ωB97M-V//ωB97X-D3(BJ) run on gaseous GaH3(PMe3), name: trihydrido(trimethylphosphine)gallium (remark: the ion is at best metastable) finished: Ga 4p contribution to the orbital occupied by the extra electron in the fragmented anion = 80 %, Ga 4s contribution to the orbital occupied by the extra electron in the fragmented anion = 10 %, H 1s contribution to the orbital occupied by the extra electron in the fragmented anion = 7 %, excess-electron orbital RMS radius, dissociated anion = 2.2 Å
ωB97M-V//ωB97X-D3(BJ) run on gaseous GaH(OH2), name: aquahydridogallium finished: Ga 4p contribution to the orbital occupied by the extra electron in the fragmented anion = 97 %, excess-electron orbital RMS radius, dissociated anion = 2.6 Å